* BaSrZn2 (P4/mmm): r²SCAN Fermi-level DOS projected onto Ba 5d orbitals (per eV per Ba atom) 0.81, Fermi-level DOS projected onto Sr 4d orbitals (per eV per Sr atom) 0.83, Fermi-level DOS projected onto Zn 3d orbitals (per eV per Zn atom) 0.005
* Sc7Hf (Fm-3m): r²SCAN D(EF) with spin-orbit interaction 1.56 per eV per atom, cohesive energy with SOC 4.15 eV atom⁻¹